| Formula | Case | Functional | Remark | Adsorption energy before reaction (negative if bound) [eV] | Reaction energy (from the separated reactants to the product) [eV] |
|---|---|---|---|---|---|
| mono-F-terminated Si(100)-(2×1) (one F bonded to each dimer atom) | etch step F2(g) → F (on a further Si and a further Si) + F (on its neighbour Si), with the surface's Si-Si parted (the first reaction of F2 near the Si-Si dimer bond of (*Ge)(*Si)(*SiF)SiF; Ge in place of one of the site's Si neighbours), 1.18 nm² cell | HSE06-D3(BJ)//r²SCAN+rVV10 | not checked against measurements | 0.02 | -6.45 |